* MoS$_2$ (2H, freestanding monolayer, 2% biaxial compression) with W in place of one Mo atom: rev-vdW-DF2 (remark: not checked against measurements) formation energy when neutral (from bcc W and bcc Mo) 0.18 eV
* an adatom of Nb on free-standing monolayer 2H-WS2: HSE (remark: the same atoms are lower as another defect; not checked against measurements) formation energy when neutral (from bcc Nb) 4.61 eV